First-principles data

formula, symmetry, system, functional, remark, result
hcp Ru, -, -, optB88-vdW, -, density of states within about 0.4 eV of the Fermi energy 0.818 states/eV per atom
Ta3Mo3C4, P4mm, -, PBEsol, -, density of states within about 0.4 eV of the Fermi energy 0.511 states/eV per atom
BaMoO₆Sb, No. 149, "neutral O self-interstitial (Oᵢ), periodic cell with 27 atoms", rVV10, -, density of states within about 0.4 eV of the Fermi energy 0.108 states/eV per atom
tetragonal Si₂Y, -, "Ta at the Y position (Ta_Y), 25% Ta-doped", SCAN+rVV10, -, density of states within about 0.4 eV of the Fermi energy 0.344 states/eV per atom
L12 Ir₃Nb, -, "Co at the Ir position (Co_Ir), 4.17% Co-doped", r2SCAN+SOC, -, density of states within about 0.4 eV of the Fermi energy 0.430 states/eV per atom
As₃Ga₄N, No. 38, -, LDA, -, density of states within about 0.4 eV of the Fermi energy 0.146 states/eV per atom
PTeY₂, No. 160, "S at the P position (S_P), 25% S-doped", LDA, -, density of states within about 0.4 eV of the Fermi energy 0.427 states/eV per atom
SnTi₃, No. 221, "Hf at the Sn position (Hf_Sn), substituted fraction x = 1/8", optB88-vdW, -, density of states within about 0.4 eV of the Fermi energy 1.450 states/eV per atom
RhSc₃Zn₈, No. 8, -, vdW-DF3-opt2, -, density of states within about 0.4 eV of the Fermi energy 0.535 states/eV per atom
MoZn₆, No. 225, "Cu at the Zn position (Cu_Zn), substituted fraction x = 1/24", PBEsol, -, density of states within about 0.4 eV of the Fermi energy 0.701 states/eV per atom
Cs₂MgP₂Pb, No. 115, -, HSE06, -, density of states within about 0.4 eV of the Fermi energy 0.152 states/eV per atom
Ti6CSb2, P-62m, "neutral Sb vacancy, 27-atom cell", optPBE-vdW, -, density of states within about 0.4 eV of the Fermi energy 0.907 states/eV per atom
In₂Pt, No. 225, "Hf at the Pt position (Hf_Pt), substituted fraction x = 1/8", r2SCAN+D3(BJ)-ATM, -, density of states within about 0.4 eV of the Fermi energy 0.396 states/eV per atom
CuHfInO₄, No. 26, "Ti at the Hf position (Ti_Hf), substituted fraction x = 1/4", r²SCAN, doubtful, density of states within about 0.4 eV of the Fermi energy 0.155 states/eV per atom; total magnetization of the cell 0.402 μ_B
MgNZr₆, No. 2, "neutral Mg antisite on the Zr site (Mg_Zr) (12-fold site), periodic cell with 24 atoms", r²SCAN, -, density of states within about 0.4 eV of the Fermi energy 0.882 states/eV per atom
ordered LaPd₂Ga₀.₅Al₁.₅, No. 21, "neutral interstitial H atom (Hᵢ), periodic cell with 30 atoms", OFR2, -, density of states within about 0.4 eV of the Fermi energy 0.614 states/eV per atom
MgPdGa, P-6m2, "neutral Pd vacancy, 36-atom cell", PBEsol, -, density of states within about 0.4 eV of the Fermi energy 0.336 states/eV per atom
Ga₃HfTl₆Zr₂, No. 69, -, rev-vdW-DF2, -, density of states within about 0.4 eV of the Fermi energy 0.379 states/eV per atom
Cu₅Pt₃, No. 65, -, HISS, -, density of states within about 0.4 eV of the Fermi energy 0.318 states/eV per atom
S₂Se₆TaW₃, No. 156, "N at the S position (N_S) (site 2 of 2), substituted fraction x = 1/6", rMS-RPBEl, -, density of states within about 0.4 eV of the Fermi energy 0.256 states/eV per atom
Al2NP, P-4m2, "neutral P interstitial, 32-atom cell", optB88-vdW, "doubtful: the average over energy may be far from the value at the Fermi level itself, and can even change the other way", density of states within about 0.4 eV of the Fermi energy 0.108 states/eV per atom
Mg₆SrZn₄, No. 187, "Ca at the Mg position (Ca_Mg) (12-fold site), substituted fraction x = 1/18", r²SCAN, -, density of states within about 0.4 eV of the Fermi energy 0.377 states/eV per atom
AsSb₄Te₇, No. 164, "P at the As position (P_As), substituted fraction x = 1/4", r2SCAN+D3(BJ), -, density of states within about 0.4 eV of the Fermi energy 0.363 states/eV per atom
Sr2IrNi3Sn4, P-4m2, -, r2SCAN+rVV10, -, density of states within about 0.4 eV of the Fermi energy 0.572 states/eV per atom